Q: What does DFT (LDA) give for α-Ga(010) surface (d_slab = 7.7 Å) (remark: doubtful: it includes the strain energy of another functional's geometry)?
A: The surface formation energy is 1.02 J/m².
In experiments on Ga (Cmce), the mean surface energy is 0.77 J/m² (293 K).

Q: What does WC give for SrPtIn₂(001) surface (space group No. 63) (d_slab = 11.8 Å) (remark: doubtful: it includes the strain energy of another functional's geometry)?
A: The surface formation energy is 1.08 J/m².

Q: What does SevenNet-0+D3(BJ) (machine-learned potential) give for t-ZrO₂(101) surface (d_slab = 14.7 Å)?
A: The surface formation energy is 1.29 J/m².
Experiment gives ZrO2 (tetragonal, P42/nmc) a mean surface energy of 0.9 J/m² (nanostructure, surface enthalpy, nanocrystalline samples, area from XRD crystallite size, oxide melt solution calorimetry).

Task: estimate the DFT-PBEsol result for Cu₂NiSn(100) surface (space group No. 31) (d_slab = 6.4 Å).
Answer: surface formation energy 1.27 J/m²

Q: What does DFT-PBE give for Hg₂PBr(112̄0) surface (space group No. 160) (d_slab = 4.3 Å)?
A: The surface formation energy is 0.02 J/m².

Task: estimate the WC result for Li₂O(111) surface (space group No. 225) (d_slab = 7.9 Å) (remark: doubtful: it includes the strain energy of another functional's geometry).
Answer: surface formation energy 0.59 J/m²

Q: What does DFT-PBEsol give for the (100) surface of CeFeSi (space group P4/nmm) (4.0 Å film)?
A: The surface formation energy is 1.50 J/m².

Task: estimate the RPBE result for Fe₂Pt₃Ni(001) surface (space group No. 10) (d_slab = 13.2 Å) (remark: doubtful: it includes the strain energy of another functional's geometry).
Answer: surface formation energy 1.57 J/m²

Task: estimate the DFT (r2SCAN) result for AgCuIn₄(100) surface (space group No. 97) (d_slab = 13.5 Å).
Answer: surface formation energy 0.58 J/m²

Task: estimate the DFT-PBE result for ordered Ta₀.₅Nb₀.₅C(112̄0) surface (space group No. 187) (d_slab = 3.7 Å).
Answer: surface formation energy 2.12 J/m²

Q: What does DFT-PBEsol give for Ge₂Sb₂Te₅(010) surface (space group No. 8) (d_slab = 6.1 Å) (remark: doubtful: it includes the strain energy of another functional's geometry)?
A: The surface formation energy is 0.21 J/m².

Q: What does DFT (r2SCAN) give for Ru₂PtCoAl₂(110) surface (space group No. 99) (d_slab = 6.2 Å) (remark: doubtful: it includes the strain energy of another functional's geometry)?
A: The surface formation energy is 2.07 J/m².